Simulation summary

r²SCAN predicts that hexagonal Ca3PdGa3Sn2 (P-62m, hexagonal) has an average Ca Bader charge of 1.35 e, an average Pd Bader charge of -1.05 e, an average Ga Bader charge of -0.19 e and an average Sn Bader charge of -1.22 e.

r2SCAN+rVV10 gives monoclinic NaGaCl3 (P21/c, monoclinic) an average Na Bader charge of 0.89 e, an average Ga Bader charge of 1.14 e and an average Cl Bader charge of -0.68 e.

r2SCAN+rVV10 predicts that monoclinic Na2AgPaCl8 (P2/m, monoclinic) has an average Na Bader charge of 0.89 e, an average Ag Bader charge of 0.60 e, an average Pa Bader charge of 2.67 e and an average Cl Bader charge of -0.63 e.

r2SCAN+rVV10 predicts that tetragonal RbNa2SbS4 (I-42m, tetragonal) has an average Rb Bader charge of 0.82 e, an average Na Bader charge of 0.86 e, an average Sb Bader charge of 1.69 e and an average S Bader charge of -1.06 e.

r²SCAN gives rhombohedral MgRh2Sn4 (R-3m, rhombohedral) an average Mg Bader charge of 1.53 e, an average Rh Bader charge of -1.19 e and an average Sn Bader charge of 0.21 e.

r²SCAN gives orthorhombic SrAuZn2Al (Imm2, orthorhombic) an average Sr Bader charge of 1.40 e, an average Au Bader charge of -1.75 e, an average Zn Bader charge of -0.35 e and an average Al Bader charge of 1.05 e.

r²SCAN gives tetragonal HfPd6Zn (P4/mmm, tetragonal) an average Hf Bader charge of 1.86 e, an average Pd Bader charge of -0.40 e and an average Zn Bader charge of 0.54 e.

r²SCAN predicts that Pd2TiIn (Fm-3m) has an average Pd Bader charge of -0.95 e, an average Ti Bader charge of 1.50 e and an average In Bader charge of 0.41 e.

r²SCAN predicts that rhombohedral ScAl(BO3)2 (R-3, rhombohedral) has an average Sc Bader charge of 2.19 e, an average Al Bader charge of 2.61 e, an average B Bader charge of 2.43 e and an average O Bader charge of -1.61 e.

r2SCAN+rVV10 gives rhombohedral CeAg3Br8 (R-3m, rhombohedral) an average Ag Bader charge of 0.58 e, an average Ce Bader charge of 2.04 e and an average Br Bader charge of -0.47 e.

r²SCAN gives tetragonal Gd2O2Te (I4/mmm, tetragonal) an average Gd Bader charge of 2.04 e, an average O Bader charge of -1.37 e and an average Te Bader charge of -1.33 e.

r2SCAN+U predicts that trigonal KSnMoF6 (P3, trigonal) has an average K Bader charge of 0.91 e, an average Sn Bader charge of 1.64 e, an average Mo Bader charge of 2.14 e and an average F Bader charge of -0.78 e.

r2SCAN+rVV10 gives MnSeS (R3m) an average Mn Bader charge of 1.24 e, an average Se Bader charge of -0.51 e and an average S Bader charge of -0.73 e.

r2SCAN+U gives tetragonal GaCrSnO6 (P42nm, tetragonal) an average Ga Bader charge of 2.05 e, an average Cr Bader charge of 2.24 e, an average Sn Bader charge of 2.61 e and an average O Bader charge of -1.15 e.

r²SCAN predicts that hexagonal Ba(BF4)3 (P63/m, hexagonal) has an average Ba Bader charge of 1.82 e, an average B Bader charge of 2.52 e and an average F Bader charge of -0.78 e.

r2SCAN+U gives cubic Ba4CrTa3O12 (Im-3m, cubic) an average Ba Bader charge of 1.57 e, an average Cr Bader charge of 1.84 e, an average Ta Bader charge of 2.72 e and an average O Bader charge of -1.36 e.

r²SCAN predicts that orthorhombic Ti2AlB2 (Cmmm, orthorhombic) has an average Ti Bader charge of 1.31 e, an average Al Bader charge of 0.27 e and an average B Bader charge of -1.45 e.

r²SCAN gives tetragonal Mo5Sb4 (I4/m, tetragonal) an average Mo Bader charge of 0.26 e and an average Sb Bader charge of -0.33 e.

r²SCAN predicts that orthorhombic BaGe6 (Cmcm, orthorhombic) has an average Ba Bader charge of 1.31 e and an average Ge Bader charge of -0.22 e.

r²SCAN gives Ca2Ni4AsP3 (P-4m2) an average Ca Bader charge of 1.39 e, an average Ni Bader charge of -0.05 e, an average As Bader charge of -0.29 e and an average P Bader charge of -0.76 e.

r²SCAN predicts that monoclinic Tb2Fe2Si2C (C2/m, monoclinic) has an average Tb Bader charge of 1.61 e, an average Fe Bader charge of -0.12 e, an average Si Bader charge of -0.75 e and an average C Bader charge of -1.46 e.

r²SCAN predicts that tetragonal Ta5Nb4V (P4/mmm, tetragonal) has an average Ta Bader charge of -0.13 e, an average Nb Bader charge of 0.09 e and an average V Bader charge of 0.29 e.

r²SCAN predicts that tetragonal MoNi2Pt9 (P4/mmm, tetragonal) has an average Mo Bader charge of 1.30 e, an average Ni Bader charge of 0.53 e and an average Pt Bader charge of -0.26 e.

r2SCAN+U gives monoclinic KFe3(HPO4)2(H2PO4)F2 (C2/c, monoclinic) an average K Bader charge of 0.91 e, an average Fe Bader charge of 1.57 e, an average H Bader charge of 0.66 e, an average P Bader charge of 3.88 e, an average O Bader charge of -1.52 e and an average F Bader charge of -0.82 e.